DFT results

r²SCAN run on 2H-aluminum phosphide, (10-10) facet finished: IP = 5.90 eV
r²SCAN run on Au5CdSi (No. 63) finished: rms Fermi velocity = 8.07 10⁵ m/s, plasma frequency ωp along a = 5.56 eV, ωp,b = 5.00 eV, ħω_p,c = 4.88 eV
r²SCAN+U run on Ti5Ge3O16 (No. 115) finished: V/N = 11.1 Å^3/atom
r²SCAN run on Cs2Pb2O3 (I213), temperature: 300 finished: κL along the highest-κ direction at 300 K (r2SCAN, BTE) = 0.83 W/(m K), directionally averaged lattice thermal conductivity κl at 300 K for a monoisotopic composition (Peierls–Boltzmann equation, r2SCAN) = 0.83 W/(m K), fractional four-phonon contribution to the inverse lifetime of heat-carrying phonons at 300 K from Boltzmann transport theory at the r2SCAN level = 15.2 %, MFP below which phonons contribute 50% of κ_lat at 300 K (r²SCAN, BTE) = 23.1 nm, κL along a at 300 K (BTE, r2SCAN) = 0.83 W/(m K), b-axis lattice thermal conductivity at 300 K from the Boltzmann transport equation with r2SCAN = 0.83 W/(m K)
Boltzmann equation in the hybrid HSE06 run on ZnNi2O4 (No. 141), temperature: 300 (remark: without scattering by spins) finished: κl,avg (HSE06, T = 300 K) = 27.6 W/(m K), lattice contribution to the thermal conductivity at 300 K, minimized over direction (Boltzmann equation, HSE06 hybrid functional) = 22.49 W/(m K), κL,max/κL,min at 300 K (HSE06, BTE) = 1.34
r²SCAN+rVV10 run on GeTe4 (No. 122), (1 0 1) facet (remark: perhaps lowered by a distortion) finished: surface formation energy = 0.33 J m-2
HSE run on AuAsTe (No. 15) finished: calculated band gap = 0.62 eV
r²SCAN run on HfWCo2Si2 (No. 115), temperature: 300 finished: κL along the highest-κ direction at 300 K (r2SCAN, BTE) = 23.96 W/(m K), directionally averaged lattice thermal conductivity κl at 300 K for a monoisotopic composition (Peierls–Boltzmann equation, r2SCAN) = 23.07 W/(m K), fractional four-phonon contribution to the inverse lifetime of heat-carrying phonons at 300 K from Boltzmann transport theory at the r2SCAN level = 2.1 %, MFP below which phonons contribute 50% of κ_lat at 300 K (r²SCAN, BTE) = 122.6 nm, κL along a at 300 K (BTE, r2SCAN) = 23.96 W/(m K), b-axis lattice thermal conductivity at 300 K from the Boltzmann transport equation with r2SCAN = 23.96 W/(m K)